Calculated properties

IrNi5Zn6 (Cmmm) | DFT-PBEsol | bulk modulus: 182 GPa
ordered SnTe0.25S1.75, 2D sheet | DFT-r2SCAN | theoretical width of the largest electronic gap close to EF: 1.153 eV | theoretical energy separation between the highest filled and lowest empty states: 1.153 eV
Al2PtBa (Cmcm) | PET-OMAD-S (machine-learned potential) | bulk modulus: 59 GPa
SnIn5Se6 (Cm), far pair | PET-OMAD-S (machine-learned potential) | pair interaction energy (negative = attractive): 0.761 eV
GeS2 (I-42d), In_Ge, 1 in 16 | SevenNet-0 (machine-learned potential) | energy of substitution: 0.28 eV
WK3O3F3 (R3), Cl_O, 1 in 9 | DFT-HSE06 (remark: doubtful: the result may have an error that comes from the set-up or the analysis) | maximum atom-resolved spin moment: 0.425 μ_B
ScCo2Mg (Cmcm) | DFT-HSE06 | theoretical VBM–CBM gap: 0.00 eV
Au2Cu4Sn5Bi (P3m1), neutral Sn vacancy (site 3 of 5), 36-atom cell | DFT-r2SCAN | mean radial displacement of the defect's first coordination shell (positive outward): 0.001 Å | maximum host-atom displacement Δr_max: 0.084 Å
BiAgPd3Ni3 (Amm2) | PET-OMat-S (machine-learned potential) | volume per atom: 15.0 Å³ per atom
SnPt4 (Imma), (001) slab, 7.3 Å film | DFT-HSE06 | average DOS within approximately ±0.2 eV of the Fermi level: 0.726 states/eV per atom
Ni2PdFe2Mn (P4/mmm) | r2SCAN+rVV10 | E_form: -0.14 eV atom⁻¹
delta′-Ti2N (I41/amd), Ag_Ti, 1 in 20 | DFT-r2SCAN | energy of substitution: 3.76 eV
β-PbO | HLE17 | theoretical width of the largest electronic gap close to EF: 2.777 eV | theoretical energy separation between the highest filled and lowest empty states: 2.777 eV [measured: band gap = 2.7 eV (β-PbO massicot, orthorhombic)]
Al3Ni5 (Cmmm), Zn_Ni (next to 4 Al and 8 Ni), 1 in 20 | DFT-r2SCAN | average DOS within approximately ±0.4 eV of the Fermi level: 0.467 states/eV per atom
CaH2 (Fm-3m) | DFT-HSE06 | length of lattice vector a: 5.426 Å | ρ_calc: 1.750 g/cm^3 | avg. NN distance rNN: 2.349 Å | mean nearest-neighbour (NN) distance of hydrogen for a coordination number of 4: 2.349 Å [measured: CaH2 (distorted PbCl2 type, Pnma): density = 1.9 g/cm³]
Sr5CaZn4 (P4/mmm), (110) surface, 10.9 Å film | PET-OMAD-S (machine-learned potential) | γ_surf: 0.43 J/m²